Calculated properties

Task: estimate the RPBE//r²SCAN+rVV10 result for the reaction O-SiH2(NHtBu)* + H2O + H2O → O-SiH2(OH)* + tBuNH2 + H2O (co-reactant's ligand exchange; following O-H* + SiH2(NHtBu)2 → O-SiH2(NHtBu)* + tBuNH2; the grafted Si is bonded to one O of the surface) on α-cristobalite SiO2(101) with 4.9 Q3 silanols (single Si-OH) per nm² (surface cell area 1.63 nm²) (remark: r2SCAN+rVV10 missed its lab check on barriers; a higher saddle may lie on the way; a lower path may exist).
Answer: transition-state energy relative to the adsorbed state 0.81 eV, transition state energy with respect to the isolated reactants 0.22 eV, reverse barrier from the adsorbed products 0.81 eV and effective energy barrier including the desorption step (largest climb from any state to any later state) 0.81 eV

Q: What does rev-vdW-DF2//r²SCAN+rVV10 give for the etch step *Ga + *NH2 + HF(g) → *Ga-F + NH3(g) (HF turning NH2 into NH3; once the site has reacted with 1 HF) on GaN(10-10) with each topmost Ga capped by one OH and each topmost N by one H (0.99 nm² supercell) (remark: not checked against measurements; a higher saddle may lie on the way; the saddle covers only a later part of the step)?
A: The intrinsic activation barrier (referenced to the adsorbed reactants) is 1.14 eV and the barrier height relative to the separated reactants is 0.45 eV.

Q: What does ωB97M-V//r²SCAN+rVV10 give for the reaction SnH4(g) + H* → SnH3* + H2(g) (exchange with a surface group; the molecule's Sn atom gives one of its own H atoms to the leaving group, and takes the surface's) at a surface Si atom on H-covered Si(110) (1.25 nm² cell) (remark: not checked against measurements)?
A: The transition-state energy relative to the adsorbed state is 2.22 eV, the transition state energy with respect to the isolated reactants is 1.99 eV, the reverse barrier from the adsorbed products is 2.44 eV and the effective energy barrier including the desorption step (largest climb from any state to any later state) is 2.22 eV.

Task: estimate the ωB97M-V//r²SCAN+rVV10 result for the reaction OH* + EtSH → SEt* + H2O (EtSH = ethanethiol) on amorphous HfO2 with 6.7 OH per 100 Å² of surface (1.19 nm² surface unit cell) (remark: r2SCAN+rVV10 missed its lab check on barriers; an approximate top, which may be no true saddle; one patch of a glass that a learned potential made).
Answer: ΔE‡ (from the adsorbed state) 0.61 eV and TS energy relative to separated reactants -0.40 eV

Q: What does r²SCAN+rVV10 give for the reaction N-H* + Ti(NMe2)4 → N-Ti(NMe2)3* + HNMe2 (Ti(NMe2)4 = tetrakis(dimethylamido)titanium) on amorphous Si3N4 with 4.3 NH2 and 4.3 NH per nm² (1.16 nm² cell) (remark: this method missed its lab check on barriers; its edge-sharing tetrahedra may be unusually reactive; one patch of a glass that a learned potential made; the slab has a lower form)?
A: The ΔE‡ (from the adsorbed state) is 0.51 eV and the TS energy relative to separated reactants is -0.40 eV.

Task: estimate the optB88-vdW//r²SCAN+rVV10 result for the reaction Ru(chd)(CO)3 → Ru(chd)(CO)2* + CO (Ru(chd)(CO)3 = tricarbonyl(1,3-cyclohexadiene)ruthenium) on Cu2O(100) with 5.6 bridging OH per nm² (a model of copper's native oxide) (1.43 nm² cell) (remark: r2SCAN+rVV10 missed its lab check on barriers).
Answer: ΔE‡ (from the adsorbed state) 1.17 eV and TS energy relative to separated reactants 0.37 eV

Q: What does rev-vdW-DF2//r²SCAN+rVV10 give for the reaction GeH2* → GeH* + H* (decomposition of an adsorbed fragment; the group's H moves to a surface Si atom that is two bonds from its site) bridging the two atoms of one dimer (Si and Si) on otherwise clean Si0.5Ge0.5(001)-2×1 with its in-plane lattice constant fixed to that of Si (strain −2.0%) (surface cell area 2.36 nm²) (remark: r2SCAN+rVV10 missed its lab check on barriers; one random arrangement of the alloy)?
A: The Ea is 0.66 eV and the reverse activation barrier Ea(rev) is 0.87 eV.

Task: estimate the HSE06-D3(BJ)//r²SCAN+rVV10 result for the reaction C (second layer) + Si (top layer) → C (top layer) + Si (second layer) (direct exchange between the top two layers; the two bonded atoms swap places directly, with no adatom or vacancy to help) on clean Si(001)-2×1 (2.36 nm² cell) (remark: not checked against measurements; a bare dimer is flat rather than buckled in some state; a structure isn't fully relaxed; its electronic state is in doubt).
Answer: transition-state energy relative to an intermediate 1.91 eV, reverse barrier relative to an intermediate state 2.39 eV and overall energy barrier (largest rise from any state to a later one) 2.01 eV

Q: What does HSE06-D3(BJ)//r²SCAN+rVV10 with a ωB97M-V cluster correction give for the reaction SiH2Cl2(g) → SiH2Cl* + Cl* (dissociative adsorption) at the two atoms of one dimer (bare Ge and bare Ge) on otherwise H-terminated Si0.75Ge0.25(001)-(2×1), coherently strained to Si (−1.0% strain) (surface cell area 2.36 nm²) (remark: r2SCAN+rVV10 missed its lab check on barriers; one random arrangement of the alloy)?
A: The transition-state energy relative to the adsorbed state is 0.47 eV, the transition state energy with respect to the isolated reactants is -0.06 eV, the reverse activation barrier Ea(rev) is 1.68 eV and the overall energy barrier (largest rise from any state to a later one) is 0.47 eV.

Q: What does RPBE//r²SCAN+rVV10 give for the reaction O-H* + Ru(tmm)(CO)3 → O-Ru(CO)3(tmm·H)* (Ru(tmm)(CO)3 = tricarbonyl(trimethylenemethane)ruthenium) on TiN(111) + 1 ML O (next-layer N sites) + 1/3 ML H (on O) (0.93 nm² surface unit cell) (remark: r2SCAN+rVV10 missed its lab check on barriers; a structure isn't fully relaxed; the saddle may be that of another motion)?
A: The ΔE‡ (from the adsorbed state) is 2.05 eV and the TS energy relative to separated reactants is 2.29 eV.

Task: estimate the optB88-vdW//r²SCAN+rVV10 result for the reaction Si(nPr)Cl3 → SiC3H7* + Cl* + Cl* + Cl* (Si(nPr)Cl3 = trichloro(propyl)silane) on bare W(110) (1.13 nm² cell) (remark: r2SCAN+rVV10 missed its lab check on barriers; a higher saddle may lie on the way; an approximate top, which may be no true saddle).
Answer: ΔE‡ (from the adsorbed state) 0.35 eV and TS energy relative to separated reactants -0.54 eV

Q: What does HSE06-D3(BJ)//r²SCAN+rVV10 with a CCSD(T) cluster correction give for the etch step (*Ge)3GeCl + H2O(g) + H2O(g) → (*Ge)3Ge(OH) + HCl(g) + H2O(g) (H2O replacing Cl, with a second H2O as the proton's relay) on Ge(111), with one Cl on each top Ge atom (1.25 nm² cell) (remark: r2SCAN+rVV10 missed its lab check on barriers; a lower path may exist)?
A: The intrinsic activation barrier (referenced to the adsorbed reactants) is 0.96 eV, the barrier height relative to the separated reactants is 0.56 eV, the reverse barrier from the adsorbed products is 0.57 eV and the overall Ea (max. rise from any state to a later one, incl. desorption) is 0.96 eV.

Q: What does ωB97M-V//r²SCAN+rVV10 give for the reaction H2(g) + CH3* → H* + CH4(g) (exchange with a surface group; the molecule's H atom bonds to the surface group's C atom, and the rest of the molecule stays on the surface) at a surface In atom on otherwise clean InP(001) with the (2×4) mixed-dimer reconstruction (H on an adjacent P, 2.77 nm² surface cell) (remark: not checked against measurements)?
A: The transition-state energy relative to the adsorbed state is 1.90 eV, the transition state energy with respect to the isolated reactants is 1.84 eV and the reverse barrier from the adsorbed products is 2.47 eV.

Q: What does HSE06-D3(BJ)//r²SCAN+rVV10 give for the reaction PH2(tBu) → C4H10P* + H* (by P-H scission, with the H going to the surface's O; PH2(tBu) = (tert-butyl)phosphine) on amorphous Al2O3 with 7.2 OH per nm² (1.11 nm² cell) (remark: r2SCAN+rVV10 missed its lab check on barriers; a lower path may exist; one patch of a glass that a learned potential made; the slab has a lower form)?
A: The ΔE‡ (from the adsorbed state) is 1.77 eV and the TS energy relative to separated reactants is 0.70 eV.

Q: What does r²SCAN+rVV10 give for the reaction H* + H* → H2(g) (recombinative desorption) at two bonded surface atoms (Ga-H and N-H) on otherwise clean In0.25Ga0.75N(10-10) surface (surface cell area 1.39 nm²) (remark: this method missed its lab check on barriers; one random arrangement of the alloy)?
A: The Ea is 2.40 eV and the reverse barrier from the adsorbed products is 0.67 eV.

Q: What does r²SCAN+rVV10 give for the reaction O-[C4H12NSi]* + MoCl5 → O-MoCl4* + [C4H12NSi]Cl at a full inhibitor layer of bis(dimethylamino)dimethylsilane (bound by SiMe2(NMe2)2 + H* → SiC4H12N* + C2H7N; 3.1 per nm²), less one molecule per cell, on amorphous Ta2O5 with 4.7 OH per nm² (1.27 nm² cell) (remark: not checked against measurements; an unconfirmed saddle; one patch of a glass that a learned potential made; other bonds change too; the adsorbed precursor is ionized, so this holds only at about one per cell; the slab has a lower form)?
A: The ΔE‡ (from the adsorbed state) is 1.71 eV.

Q: What does rev-vdW-DF2//r²SCAN+rVV10 give for the reaction O-H* + Si(OEt)4 → O-Si(OEt)3* + EtOH (first ligand exchange) on amorphous InGaZnO4 with 6.9 OH per nm² (1.16 nm² cell) (remark: r2SCAN+rVV10 missed its lab check on barriers; a more strongly bound state lies off this path; one patch of a glass that a learned potential made)?
A: The transition-state energy relative to the adsorbed state is 0.70 eV.

Q: What does rev-vdW-DF2//r²SCAN+rVV10 give for the etch step *AlCl2 + *Cl → AlCl3(g) (the Al is an adatom, and takes Cl from the terrace) on NiAl(110) with 1.1 chlorine atoms per square nanometre on the terrace (surface unit cell of 0.92 nm²) (remark: not checked against measurements; a higher saddle may lie on the way)?
A: The Ea is 0.17 eV, the reverse barrier from the adsorbed products is 0.14 eV and the overall activation barrier including product desorption (maximum energy increase from any state to a subsequent one) is 1.44 eV.

Q: What does rev-vdW-DF2//r²SCAN+rVV10 give for the reaction CH3* + H* → CH4(g) (recombinative desorption) at two neighbouring top atoms (Ga-CH3 and Ga-H) on otherwise hydrogen-terminated GaN(0001) surface with one substitutional indium atom on the nearest same-sublattice top-layer site not bonded to the reaction site (3/4 ML H, 1.05 nm² supercell) (remark: r2SCAN+rVV10 missed its lab check on barriers)?
A: The Ea is 2.33 eV and the reverse barrier from the adsorbed products is 0.60 eV.

Task: estimate the HSE06-D3(BJ)//r²SCAN+rVV10 result for the reaction 2 As (top layer) → As2(g) + a dimer vacancy (desorption of a group V dimer) at the two atoms of one dimer (bare As and bare As) on clean InAs(001) beta2(2x4) (top-layer dimer, 2.96 nm² cell) (remark: not checked against measurements; for the first to leave a perfect terrace; no saddle was found).
Answer: Ea 3.29 eV

Task: estimate the r²SCAN+rVV10 result for the reaction MoOF5* + H2 → MoHF5(OH)* on amorphous TiO2 with 4.1 OH per nm², carrying the product of O-H* + MoF6 → O-MoF5* + HF (with that O pulled off the surface in the product's settled form) (1.46 nm² cell) (remark: not checked against measurements; one patch of a glass that a learned potential made; the precursor's own reaction is doubtful; the reference surface relaxed to a lower form).
Answer: ΔE‡ (from the adsorbed state) 2.18 eV, TS energy relative to separated reactants 2.15 eV and reaction energy before product desorption, relative to the separated reactants, with the surface annealed 0.94 eV

Task: estimate the RPBE//r²SCAN+rVV10 result for the reaction H* + H* → H2(g) (recombinative desorption) at neighbouring atoms of two dimers in one row (Si-H and Si-H) on otherwise bare Si(001)-2×1 with one Ga atom in the nearest like top site that isn't bonded to the site (surface cell area 2.36 nm²) (remark: r2SCAN+rVV10 missed its lab check on barriers; a bare dimer is flat rather than buckled in some state).
Answer: Ea 2.04 eV and reverse barrier from the adsorbed products 0.10 eV

Q: What does PBE0-D3(BJ) on r²SCAN+rVV10 geometries give for the reaction Si-CH3 + H2 → Si-H + CH4 of one molecule with one Si-CH3 bond in amorphous SiC:H with a hydrogen content of 42 at.% (simulation cell Si40C44H60) (at the bond giving the lowest saddle point located) (remark: barely checked against measurements; the glass is a bond-switching model; probably about 0.2 eV too low, to judge by coupled cluster on molecules)?
A: The energy barrier relative to the most stable pre-reaction complex at the bond is 2.13 eV.